Computed values

- Na2Tl3PuO6 [C2/m, no. 12]: r²SCAN shifted to the HSE06 gap refractive index at 589 nm for light polarized at 49° to a 2.71, n (E ∥ b, λ = 589 nm) 2.77, refractive index n for 589 nm light polarised at 33° to the c axis 2.79
- La5SnBi4 [I4/m]: r²SCAN+rVV10 V/N 36.1 Å^3/atom
- GdFeTeO6 [P-31c, no. 163]: r²SCAN+U absolute local spin moment on Gd including SOC 6.85 μB, absolute local spin moment on Fe including SOC 4.02 μB
- NaLi2AlH6 [R3, no. 146]: HSE06 calculated smallest direct gap 5.17 eV, calculated energy gap including spin-orbit interaction 4.73 eV
- K2LiGeCl5 [Cmc21, no. 36]: r²SCAN with spin–orbit coupling SOC-corrected r2SCAN band gap 3.21 eV
- Mg2Rh3Te [P-3m1, no. 164]: r2SCAN volume-normalised absorption cross-section of a small spherical particle in water over 400–700 nm 17 μm²/μm³, volume-normalised absorption cross-section of a small spherical particle in water over 700–1350 nm 5.5 μm²/μm³
- NbPd4Ge [C2/c, no. 15]: r2SCAN ρλ product along the least favorable axis 29.3 ×10⁻¹⁶ Ω m²
- Sr2RhAg [P21/m, no. 11]: r2SCAN elastic stiffness constant C11 57.7 GPa, elastic stiffness constant C12 32.8 GPa, elastic stiffness constant C13 22.5 GPa, elastic stiffness constant C22 60.2 GPa, elastic stiffness constant C23 28.9 GPa, elastic stiffness constant C33 59.3 GPa